DFT results

La3Ti2N6 (space group I4/mmm) was studied in LDA (remark: doubtful: it includes the strain energy of another functional's geometry), where its ΔHf equals -1.8 eV/atom.
Bi₅Se₈ (space group F-43m) was studied in r2SCAN+D4+SOC (remark: doubtful: it includes the strain energy of another functional's geometry), where its ΔHf equals -0.2 eV/atom.
Within r²SCAN, RhNiSi₄ (space group R-3m) is found to have a ΔHf of -0.4 eV/atom.
Within rVV10, a free-standing 2D crystal of TaSn₄S₅Se₅ (space group Cm) (1-layer) is found to have a ΔHf of -0.4 eV/atom.
Sc₃Cu₄Si₂ (space group P-62m) was studied in GGA-PBEsol, where its ΔHf equals -0.6 eV/atom.
Within LDA, Zr₂Mo₂SiGe (space group P2₁/m) (remark: doubtful: it includes the strain energy of another functional's geometry) is found to have a ΔHf of -0.7 eV/atom.
IrNiSi (space group F-43m) was studied in HSE (remark: doubtful: it includes the strain energy of another functional's geometry), where its ΔHf equals -0.6 eV/atom.
Ti₆CuTe₂ (space group P-62m) was studied in r²SCAN, where its ΔHf equals -0.4 eV/atom.
Within LDA, trigonal K₂SiH₆ (remark: doubtful: it includes the strain energy of another functional's geometry) is found to have a ΔHf of -0.4 eV/atom.
Within GGA-PBEsol, Ba₃Nb₂SnO₉ (space group P-3m1) is found to have a ΔHf of -2.7 eV/atom.
Within r2SCAN+rVV10, BaCuO₂ (space group P3₁21) is found to have a ΔHf of -1.8 eV/atom.
Within BEEF-vdW, Pd6Ag7Hg (space group C2) is found to have a ΔHf of -0.1 eV/atom.
Within r²SCAN, VPd₅ (space group Cmmm) is found to have a ΔHf of -0.2 eV/atom.
Within r2SCAN+D3(BJ)+SOC, LiAuHg₄In₂S₈ (space group Pm) (remark: doubtful: it includes the strain energy of another functional's geometry) is found to have a ΔHf of -0.6 eV/atom.
As₄S₃Te₃ (space group Cm) was studied in rev-vdW-DF2, where its ΔHf equals -0.1 eV/atom.
Within N12, LiLuS₂ (space group I4₁/amd) (remark: doubtful: it includes the strain energy of another functional's geometry) is found to have a ΔHf of -1.7 eV/atom.
Within r²SCAN, hexagonal Ho₂O₃ (remark: not the ground state) is found to have a ΔHf of -3.9 eV/atom. In the lab, Ho2O3 (Ia-3) shows a formation enthalpy of -1882.4 kJ/mol (298 K).
RhPt2Ga2 (space group P-3m1) was studied in HSE (remark: doubtful: it includes the strain energy of another functional's geometry), where its ΔHf equals -0.7 eV/atom.
HfTiFeIr (space group F-43m) was studied in MS-PBEl (remark: doubtful: it includes the strain energy of another functional's geometry), where its ΔHf equals -0.7 eV/atom.
Within r2SCAN+rVV10, a free-standing 2D crystal of NbSe₂IBr (space group P-1) (1-layer) is found to have a ΔHf of -0.9 eV/atom.
Au₂Cu₂Sn₃Bi (space group P3m1) was studied in BEEF-vdW (remark: doubtful: it includes the strain energy of another functional's geometry), where its ΔHf equals 0.0 eV/atom.
Within HSE, Pt₂PdB (space group Cmcm) (remark: doubtful: it includes the strain energy of another functional's geometry) is found to have a ΔHf of -0.3 eV/atom.
Within PET-OMAD-S (machine-learned potential), SnGe₅ (space group P2₁/m) is found to have a ΔHf of 0.0 eV/atom.
Cu₈Si₃Ge (space group I4mm) was studied in HSE (remark: doubtful: it includes the strain energy of another functional's geometry), where its ΔHf equals 0.1 eV/atom.